A top Al atom (originally bonded to 2 O and 2 F) carrying 1 NH3 on am-Al2O3 with 7.2 F per nm² of surface (in-plane supercell area: 1.11 nm2) was studied in r2SCAN+rVV10 (remark: a state may be metastable; one patch of a glass that a learned potential made; the surface is metastable, as it has a lower form), where its Bader charge of the Al atom equals 2.58 e, its total Bader charge of the ligands equals 0.05 e, its outward displacement of the Al atom equals 0.43 Å, its length of the Al atom's shortest bond to the surface equals 1.76 Å and its number of the Al atom's remaining bonds to the surface equals 2.